At the rigid-ion Morse (force field) level, GeO8SiSn2 (Imm2, no. 44) shows an average volume per atom of 10 Å^3/atom.